rev-vdW-DF2 predicts that a sheet of MoO2Br2 (Cc) (2 layers) has a calculated VBM–CBM gap of 1.09 eV.

GGA-PBEsol gives Sn2Si3Ge5 (P3m1) a calculated VBM–CBM gap of 0.00 eV.